* baddeleyite-type HfO₂, Sn_Hf-La_Hf associate, charge -1, atom: O with 1 Sn at 1.97 Å, 1 Hf at 2.06 Å and 1 La at 2.26 Å, 2.0 Å from the defect: r²SCAN ground-state q_Bader(O) -1.30 e, Bader charge difference Δq of O (defective minus pristine crystal) -0.01 e